First-principles data

[harmonic transition-state theory on RPBE//rev-vdW-DF2] reaction Ru(tmm)(CO)3* + O* → Ru(CO)3* + CH2C(CH2)CH2O* on Ru(10-15), tmm: trimethylenemethane (remark: the saddle is only one stage's, and another may be higher; a much lower path may exist; DFT didn't follow the whole path): log10 of the forward rate constant in site⁻¹ s⁻¹ at 200 °C and unit coverages = -21.1, log10 of the forward rate constant in site⁻¹ s⁻¹ at 300 °C and unit coverages = -15.2, log10 of the forward rate constant in site⁻¹ s⁻¹ at 400 °C and unit coverages = -11.0, 300 °C reverse rate constant per site at unit coverages, log10(k/s⁻¹) = -15.0
[DFT-PBEsol] the antiphase boundary on (1 0 0) with displacement vector 1/3[0 0 1] in C11b MoSi2 (remark: not checked against measurements): anti-phase boundary energy = 2.125 J/m2
[LC-ωPBE-D3(BJ)/SMD//B3LYP-D4] wet-etch step in which aqueous HF2⁻ cleaves Ge(OH)3-Cl at the Ge-Cl bond, 3 further explicit waters, etchant at 1 mol/L, associative path (remark: this method missed its lab check): Gibbs free energy of the reactant complex relative to the separated reactants at 25 °C = 11.4 kJ mol⁻¹, ΔG at 25 °C from the separated reactants to the first transition state (Ge–F bond formation with hydrogen transfer) = 26.7 kJ mol⁻¹, ΔG(separated reactants → intermediate adduct) at 25 °C = -0.3 kJ mol⁻¹, Gibbs free energy change ΔG on going from the separated reactants to the second TS (Ge–Cl scission) at 25 °C = 11.4 kJ mol⁻¹, Gibbs free energy of the product complex relative to the separated reactants at 25 °C = -11.5 kJ mol⁻¹
[DFT (r2SCAN)] silicon monovacancy near the interface of Si4O5N2 with the (001) face of silicon, 5.0 Å into the Si from interface 2, at a site bonded to 4 Si (remark: one site in one model; the defect moves or rebonds away from this site; a nearby site is lower; a lower state of another sort isn't counted; the same calculation in HSE06 missed its lab check): 0/-1 CTL with respect to the VBM of Si = 0.29 eV
[DFT (r2SCAN)] amorphous In-Ga-Zn-O (In:Ga:Zn = 3:1:2), O atom (bonded to 2 Ga and 1 Zn; 3.09 Å from the defect) at interstitial H (charge -1; as a hydroxyl; nearest metals In at 2.7 Å, In at 2.8 Å, In at 2.8 Å, Ga at 2.9 Å and Zn at 3.3 Å) (remark: such values missed their lab check; a learned potential made the glass; it may ionize in a larger cell; metals trap two of the electrons, and in HSE06 such forms are almost never as stable as charge +1): ¹⁷O NMR quadrupolar coupling parameter C_Q = 4.78 MHz, asymmetry parameter of the nuclear quadrupole interaction = 0.14
[LC-ωPBE] Si DB with three C nearest neighbours near the interface of SiO2/4H-SiC, polar faces, 0.8 Å into the 4H-SiC from interface 1, the Si face, (0001), of 4H-SiC against SiO2, total charge 0, reaction: Si• + HCl → Si-Cl + H (remark: one path at one site in one model; the released atom ends up bonded, not free; an end point may not be fully relaxed; the reactants have a lower arrangement; not checked against measurements): EIS − E(DB⁰) − E(HCl, gas) = 0.78 eV
[LAK ΔSCF on r²SCAN geometries] metal-insulator-metal structure with Ru(0001) electrodes and an amorphous HfO2 dielectric, O atom (bonded to 3 Hf at 2.02 to 2.15 Å; 1.6 Å from the defect's centre; 3.1 Å into the amorphous HfO2 from the electrode's outer plane) at an O vacancy (2.2 Å into the amorphous HfO2 from the electrode's outer plane) in a stack (remark: atoms' shifts narrowly missed their lab check; one small model of the interface; the stack has a lower, rebuilt form; includes a wider rearrangement of the stack; the shift's zero is unsure by a few tenths of an eV): O 1s binding energy shift with respect to the average in defect-free amorphous HfO2 at 3–5.5 Å from the metal = 0.04 eV
[PBE0-D3(BJ)//ωB97X-D3(BJ)] electron-impact ion-pair formation from gas-phase SbBr2(NH2) giving SbBr(NH2)⁺ and Br⁻ (remark: not checked against measurements): thermochemical threshold at 0 K = 6.90 eV
[DFT (r2SCAN)] hafnium zirconium oxide (HfZrO4) (Pc), substitutional gallium on the hafnium site (Ga_{Hf}), net spin 2 μB at charge +1 and 1 μB at charge 0, in a metastable form at charge 0 (remark: the same atoms are lower as another defect; one charge would lose its carrier to a band; the host also self-traps holes; such energies were too low in their lab check): vertical valence-band-to-defect transition energy, initial charge +1 = 0.81 eV
[hybrid DFT (HSE06)] wurtzite AlN (P63mc), carbon–oxygen complex (C_{N}–O_{N}), in its lowest form at each charge (remark: not checked against measurements): Ω_rel for q = +1 with EF at the valence-band maximum = 3.0 Å3, relaxation volume of the defect with charge +1, electron chemical potential at the CBM = 10.0 Å3, dΔE_f/dε for (001) in-plane biaxial strain (positive in tension), q = +1, εF = 0 at the VBM = -20 meV/%, rate of change of the formation energy with uniaxial-stress tensile strain along [100], q = +1, Fermi energy at the valence band edge, lowest value over orientations = -13 meV/%, upper limit over orientations of the formation energy vs. tensile strain slope, uniaxial stress along [100], charge +1, Fermi energy at the valence band edge = 0 meV/%
[DFT (r2SCAN)] interfacial O in the Ir(111)/N-TaN(0001) coincidence interface (N-terminated TaN, WC structure type), most stable site, one solute atom per 1.02 nm², matched at 16:13 surface cells, rotated by 13.9°, TaN strained by 2.7% and 2.7% (remark: an idealized interface, with no sites tried inside the TaN): d_min(O-Ir) at the O solute = 1.96 Å, d_min(O-N) at the O solute = 2.44 Å, Bader charge of the O solute = -0.85 e, Voronoi volume of the O solute = 14.0 Å3
[ωB97M-V/SMD//B3LYP-D4 with no outer waters] dication [TiCl(OH)(H2O)4]²⁺ in water, octahedral, singlet: IAO charge on Ti = 1.43 e, intrinsic atomic orbital (IAO) partial charge of the Cl ligand = -0.36 e, mean IAO partial charge on the H₂O ligands = 0.25 e, OH ligand charge (IAO) = -0.09 e, maximum hydrogen IAO charge = 0.465 e
[RPBE] Fe (Im-3m), interstitial nitrogen atom at the 1/2⟨111⟩ edge dislocation, Burgers vector 1/2⟨111⟩, line along ⟨112⟩, glide plane (110), one defect per 7.0 Å of line (remark: functionals differ widely in iron): Hirshfeld-projected atomic moment of nitrogen at a bulk site, away from the dislocation = 0.04 μ_B
[r²SCAN + Boltzmann transport with a constant relaxation time] YAuGe (P63mc), r2SCAN structure (remark: this method missed its lab check on Hall coefficients for a constant mean free path; the mean Hall coefficient's sign depends on the scattering that is assumed; so anisotropic that a polycrystal's value can lie far from the mean): weak-field ordinary Hall coefficient at 295 K with the magnetic field along the a axis = 188 ×10⁻¹⁰ m³/C, 295 K low-field ordinary Hall coefficient (B along c, electrons negative, holes positive) = 216 ×10⁻¹⁰ m³/C, orientationally averaged weak-field ordinary Hall coefficient at 295 K = 197 ×10⁻¹⁰ m³/C
[ωB97M-V//PBE0-D3(BJ) in PySCF] gas-phase reaction CH3CH2CH2CH3 → 2 C2H5: enthalpy of reaction at 298 K = 366.8 kJ mol⁻¹
[transition-state theory on rev-vdW-DF2//r²SCAN+rVV10] Cl-terminated Si(001)-(2×1) with one subsurface C atom directly below the reaction site, reaction H(g) + Cl* → HCl(g) (abstraction by a radical) at a surface Si atom, 2.36 nm² cell (remark: r2SCAN+rVV10 missed its lab check on barriers): log10 r (r in s⁻¹ per free site), from the gas phase at 1 Torr and 400 °C = 4.9, log10 r (r in s⁻¹ per free site), from the gas phase at 1 Torr and 600 °C = 5.1, log10 r (r in s⁻¹ per free site), from the gas phase at 1 Torr and 800 °C = 5.3, log10 r (r in s⁻¹ per free site), from the gas phase at 1 Torr and 1000 °C = 5.4
[r²SCAN+rVV10] non-crystalline SiBCN with 8 atom % H (represented by Si28B24N54C8H10), one CO molecule, at one cell's lowest site, centred 3.24 Å from the nearest atom of the undisturbed glass, closest contact C to H 2.68 Å (remark: not checked against measurements; the glass is a bond-switching model; for the intact gas, which may also react with the glass): E_sol (vs. free gas, < 0 if bound) = -0.42 eV, zero-point vibrational energy (ZPVE) correction to the solution energy = 0.02 eV
[rev-vdW-DF2//r²SCAN+rVV10] Si(100)-(2×1):H with one H per dimer atom, reaction Si2H6 → SiH2(SiH3)* + H* (opening one of the surface's Si-Si bonds), 1.18 nm² cell (remark: r2SCAN+rVV10 missed its lab check on barriers): activation energy Ea referenced to the adsorbed state = 2.16 eV, transition-state energy relative to the separated reactants = 1.80 eV
[r²SCAN+rVV10] Mo native oxide, modeled as a-MoO3 with 4.1 OH/nm², reaction O-[C6H11]* + MoCl5 → O-MoCl4* + [C6H11]Cl at a full inhibitor layer of 3-hexyne (bound by hexyne + H* → C6H11*; 2.7 per nm²), less one molecule per cell,, 1.46 nm² cell (remark: not checked against measurements; one patch of a glass that a learned potential made): ΔE_rxn (separated reactants → separated products) = 0.36 eV
[HSE06 on r²SCAN+rVV10 geometries] Pca2₁ Hf0.5Zr0.5O2 with Gd on 6.25% and Ta on 6.25% of the cation sites, stress-free, one quasi-random Hf14Zr14Gd2Ta2O64 cell, uniform polarization reversal with oxygen crossing the cation planes, through Pbcm (remark: not checked against measurements): ferroelectric switching energy barrier = 171.8 meV per formula unit
[LAK on r²SCAN geometries] amorphous In-Ga-Zn-O (In:Ga:Zn = 1:1:2), Ga atom (neighbours O at 1.82, 1.82, 1.86 and 1.88 Å; nearest metal Ga at 2.99 Å; 4.59 Å from the defect) at an O vacancy (charge +1; the missing O was bonded to 1 In, 1 Ga and 1 Zn; nearest metals Ga at 1.6 Å, In at 2.0 Å, Zn at 2.4 Å, Zn at 3.2 Å and Zn at 3.3 Å) (remark: not checked against measurements; a learned potential made the glass; the isotropic part lacks core polarization; this form is never the stable one in HSE06): ⁶⁹Ga isotropic HFC constant = 22.3 MHz, smallest-magnitude principal value of the ⁶⁹Ga hyperfine tensor = 20.8 MHz, intermediate-magnitude principal value of the ⁶⁹Ga hyperfine tensor = 21.6 MHz, largest-magnitude principal value of the ⁶⁹Ga hyperfine tensor = 24.6 MHz
[optB88-vdW//rev-vdW-DF2] CCN* → CN* + C* on Si-terminated IrSi(011) (b < a < c setting) (remark: not checked against measurements): energy change of the surface reaction, each species adsorbed on its own = 0.76 eV
[r²SCAN+rVV10] TiN(111):NH (one NH in each N site of the next layer to grow), reaction N-H* + Hf(NMe2)4 → N-Hf(NMe2)3* + HNMe2 (Hf(NMe2)4 = tetrakis(dimethylamido)hafnium), 0.93 nm² cell (remark: this method missed its lab check on barriers; crowded by its periodic images): activation energy Ea referenced to the adsorbed state = 0.70 eV, transition-state energy relative to the separated reactants = -0.24 eV
[LAK on r²SCAN geometries] amorphous In-Ga-Zn-O (In:Ga:Zn = 1:3:2), In atom (neighbours O at 2.05, 2.08, 2.14 and 2.28 Å; nearest metal Ga at 2.87 Å; 5.02 Å from the defect) at an O vacancy holding one H (charge 0; as H on metal; the missing O was bonded to 2 Ga and 1 Zn; nearest metals Ga at 1.9 Å, Zn at 1.9 Å, Ga at 2.5 Å, Ga at 3.2 Å and In at 3.4 Å) (remark: not checked against measurements; a learned potential made the glass; the isotropic part lacks core polarization; this form is never the stable one in HSE06): isotropic ¹¹⁵In HFCC = 1957 MHz, principal hyperfine parameter Aii of ¹¹⁵In (smallest in magnitude) = 1898 MHz, ¹¹⁵In HFCC (intermediate-magnitude principal component) = 1904 MHz, A_max(¹¹⁵In) (hyperfine principal value of largest magnitude) = 2068 MHz
[transition-state theory on rev-vdW-DF2//r²SCAN+rVV10] amorphous HfO2 surface bearing 6.7 OH groups per nm², reaction Hf(NEtMe)4 → HfC12H32N4(H)* (in which the surface's O-H bond parts, with what it took from the surface in brackets; Hf(NEtMe)4 = tetrakis(ethylmethylamido)hafnium) at a full inhibitor layer of trimethoxy(propyl)silane (bound by Si(nPr)(OMe)3 + H* → SiC5H13O2* + CH4O; 2.5 per nm²), less one molecule per cell,, 1.19 nm² cell, gas at 10 Pa (remark: not checked against measurements; crowded by its periodic images; one patch of a glass that a learned potential made; the product can fall back, so it assumes a further step that takes 1 s; with estimated vibrations): log10 of the net rate per site in s⁻¹ at 150 °C, ignoring competing reactions = -14.2, log10 of the net rate per site in s⁻¹ at 250 °C, ignoring competing reactions = -15.4, log10 of the net rate per site in s⁻¹ at 350 °C, ignoring competing reactions = -16.2
[RPBE] B interstitial solute at the Sigma 5 (210) symmetric tilt grain boundary with tilt axis [001] in CsCl-type RuAl, one solute atom per 1.19 nm² (remark: not checked against measurements): segregation energy at the most stable site, relative to an interstitial site in bulk RuAl (negative = favourable) = -1.15 eV
[r²SCAN+rVV10] polar orthorhombic (space group No. 29) ZrO2 co-substituted with La (3.12% of cation sites) and Y (3.12% of cation sites) plus compensating O-site vacancies (1.56% of O sites), stress-free, one quasi-random Zr30LaYO63 cell: volume per cation = 34.33 Å3, average polar anion displacement relative to the fluorite structure = 0.280 Å
[r²SCAN+rVV10] Sc_Ga–O_N complex at the 180° domain wall lying in the (21-30) plane of wurtzite GaN, an IDB* with a kink every 2½ cells, whose step moves those kinks, charge +1, defect at (0.333, 0.667, 0) and (-0.333, 0.333, 0) of the non-polar parent's cell, one defect per 87 Å² of wall: shortest bond distance around O in the more stable domain = 2.00 Å, net atomic charge of O from Bader analysis, preferred domain = -1.37 e
[r²SCAN+rVV10] La-doped polar orthorhombic Hf0.5Zr0.5O2 (Pca2₁) with La on 6.25% of cation sites and charge-compensating vacancies on 1.56% of O sites, (001) film at +2% biaxial strain, one quasi-random Hf15Zr15La2O63 cell: average dynamical charge of La, Born (transverse) = 4.27 e, average dynamical charge of Hf, Born (transverse) = 5.23 e, average dynamical charge of Zr, Born (transverse) = 5.28 e, average dynamical charge of O, Born (transverse) = -2.64 e
[r²SCAN+rVV10 on rescaled rev-vdW-DF2 geometries] B in place of one Sc atom 2.6 Å below the Al/Sc-terminated Al3Sc(111) surface, B relaxes off the site (remark: the same calculation in rev-vdW-DF2 missed its lab check on pure metals): substitutional impurity formation energy (μ_B set by gaseous BH3 minus 3/2 H2, μ_Sc by bulk solid Sc) = 2.65 eV, energy of segregation from the corresponding site 4.9 Å deep to this site (negative if favorable) = -0.48 eV
[optB86b-vdW] a bilayer of α-In2Se3-type In2S3 (fourfold side up) on α-In2Se3-type In2S3 (fourfold side down) midway between AbBcA BcAaB and AbBcA CaBbC stacking, sites lettered from the bottom, anions in capitals (remark: not checked against measurements; sensitive to the choice of valence shells): energy relative to AbBcA BcAaB stacking = 25.99 meV per unit cell, interlayer spacing d (between the facing atomic planes) = 3.042 Å
[LAK on r²SCAN geometries] a-In-Ga-O (cation ratio In:Ga = 1:2), Ga atom (bonded to 4 O; 3.55 Å from the defect) at an O vacancy holding one H (charge -1; as H on metal; the missing O was bonded to 1 In and 3 Ga; nearest metals In at 2.0 Å, Ga at 2.1 Å, Ga at 2.2 Å, Ga at 2.4 Å and Ga at 3.2 Å) (remark: such values missed their lab check; a learned potential made the glass; metals trap two of the electrons, and in HSE06 such forms are almost never as stable as charge +1): ⁷¹Ga C_Q = 16.6 MHz